First-principles data

PBEsol gives a (11-20) slab of ZrScP2 (R-3m) (9.2 Å thick film) a surface energy σ of 1.7 J m⁻².
PBEsol gives Cu2Au4Ni (I4/mmm) a ΔE_f of 0.0 eV atom⁻¹.
HSE06 predicts that B incorporated on the Zn sublattice (site 2 of 2) in Ta2Zn3O8 (C2/c) (1 of 6 replaced) has an a-axis lattice constant of 8.658 angstrom, a cell length b of 8.160 angstrom, a unit-cell parameter c of 9.609 angstrom, a ⟨d_NN⟩ (dopant site, 4-fold coordination) of 1.512 angstrom and a relative change in mean atomic volume of -5.150 %.
rVV10 gives a neutral Mo-on-Se antisite (next to 2 Mo and 1 Nb) in NbMoS2Se2 (P-1) (24-atom cell, from the pure elements) (remark: doubtful: it relaxed to a cell whose proportions differ from the given one's by over 8%) a formation energy E_f of 3.6 eV.
PET-OMat-S (machine-learned potential) gives the neutral H interstitial in InBi3Te6 (Cmc2_1) (40-atom supercell, referenced to the pure elements) a formation energy E_f of 0.3 eV.
PBEsol predicts that Ag incorporated on the Zn sublattice in GaZnSr (P6_3/mmc) (1 of 8 replaced) has an electronic DOS in a window of about ±0.4 eV centered on the Fermi energy of 0.655 states/eV per atom.
PBEsol gives Co substituting for Ti (12-fold site) in Ti5Te4 (I4/m) (6.67% Co) an a-axis lattice constant of 9.982 angstrom, a unit-cell parameter c of 3.702 angstrom, a ⟨d_NN⟩ (dopant site, 12-fold coordination) of 2.848 angstrom and a relative change in mean atomic volume of -0.761 %.
PBEsol gives N incorporated on the S sublattice in GdKS2 (R-3m) (3.85% N substitution) (remark: doubtful: the differences between the cells may be largely numerical noise or rounding) a ⟨d_NN⟩ (dopant site, 3-fold coordination) of 2.248 angstrom.
HSE06 gives Ta5Nb6Pd (Immm) an electronic DOS in a window of about ±0.4 eV centered on the Fermi energy of 0.798 states/eV per atom.
PBEsol gives a (010) slab of CdCu2SiS3Se (Cm) (7.7 Å thick film) a CBM depth below vacuum of 4.1 eV.
optB86b-vdW predicts that TaPdZn2 (P4/mmm) has an electronic DOS in a window of about ±0.2 eV centered on the Fermi energy of 0.425 states/eV per atom and a Fermi velocity averaged over the Fermi surface of 5.507 10⁵ m/s.
HSE06 predicts that a neutral Zr vacancy (site 1 of 2) in Zr3TaN4 (R-3m) (32-atom cell) has an electronic DOS in a window of about ±0.4 eV centered on the Fermi energy of 0.228 states/eV per atom.
rVV10 predicts that a sheet of W2SeTe3 (Pm) (2 layers) (remark: doubtful) has a WF of 4.5 eV.
r²SCAN predicts that PdY (P2_1/m) has a V/N of 22 Å³ per atom.
PBEsol gives Ni4Ti2ZrGe4 (Imm2) a theoretical band gap of 0.0 eV.
r²SCAN+rVV10 gives Na3K5O4 (Imm2) (remark: doubtful: it includes the strain energy of another functional's geometry) a mixing energy relative to K2O and Na2O in the P42/mnm structure of 17.64 meV per atom.
PBEsol gives Ta substituting for Sc in ScNiZn4 (Pmma) (1 in 4) a substitution energy of 1.7 eV.
DD-PBE0 predicts that Cd incorporated on the Zn sublattice in ZnMg2SSe2 (Cmc2_1) (1 of 8 replaced) has a theoretical max. energy gap near E_F of 3.939 eV and a theoretical HOMO-LUMO gap of 3.939 eV.
r²SCAN gives a (10-10) slab of AuCaSb (t ≈ 8 Å, outermost Au atoms replaced with In) an electronic DOS in a window of about ±0.2 eV centered on the Fermi energy of 0.571 states/eV per atom.
r²SCAN predicts that a neutral Ti-on-Nb antisite (next to 2 Cu, 8 Nb and 4 Ti) in CuNb2Ti (P4mm) (calculated in a cell of 32 atoms) has an electronic DOS in a window of about ±0.4 eV centered on the Fermi energy of 1.018 states/eV per atom.
r²SCAN gives a (100) slab of AlIrO4 (Cmmm) (9.3 Å thick film) a WF of 7.2 eV.
r²SCAN gives a (100) slab of ZnAuNi2 (Pmmn) (8.5 Å thick film) (remark: doubtful: the cells may differ in a second way, such as a distortion that only some of them made, so their differences needn't come from the stated change) a separation of the film's two opposite outermost atomic planes of 6.612 angstrom.
PBEsol predicts that a (110) slab of Pt4Ta3 (t ≈ 7 Å, outermost Ta atoms replaced with Ti) has an average nearest-neighbor distance of 2.591 angstrom, a separation of the outermost nuclei along the surface normal of 4.670 angstrom and a first-neighbor distance from a substitutional site to the film's host atoms of 2.511 angstrom.
LDA gives a (11-20) slab of Co7Fe (P-6m2) (6.1 Å thick film) a spin polarization around the Fermi energy of -73.15 % and a largest on-site spin moment of 2.873 μB.
LDA predicts that a neutral Te monovacancy (6-fold site) in La4Te7 (Cmm2) (calculated in a cell of 33 atoms) has an electronic DOS in a window of about ±0.4 eV centered on the Fermi energy of 0.182 states/eV per atom.
LDA gives a neutral K interstitial in K2Mn3S4 (P2/c) (36-atom cell) (remark: not the ground state) a M_tot per cell of 59 μB and a largest on-site spin moment of 4.486 μB.
PET-OMAD-S (machine-learned potential) gives a neutral Ge monovacancy in Cs2GeSe4 (P-1) (28-atom supercell, referenced to the pure elements) a formation energy E_f of 1.7 eV.
HSE06 gives a neutral Cu monovacancy in CuCo4 (I4/mmm) (Cu-rich environment, 25 atoms per supercell) (remark: doubtful: it includes the strain energy of another functional's geometry) a formation energy E_f of 0.3 eV.
WC predicts that a (101) slab of Zn3Au2Nb (P4/mmm) (8.3 Å thick film) (remark: doubtful: it includes the strain energy of another functional's geometry) has a surface energy σ of 2.0 J m⁻².
r²SCAN predicts that CuLi2PS4 (Aem2) has a ΔE_f of -0.9 eV atom⁻¹.
WC gives Ni4PdGa3 (P4/mmm) an electronic DOS in a window of about ±0.4 eV centered on the Fermi energy of 0.439 states/eV per atom.
r²SCAN predicts that Ti incorporated on the W sublattice in AlCo2W (P4/mmm) (1 of 8 replaced) has an electronic DOS in a window of about ±0.4 eV centered on the Fermi energy of 0.487 states/eV per atom.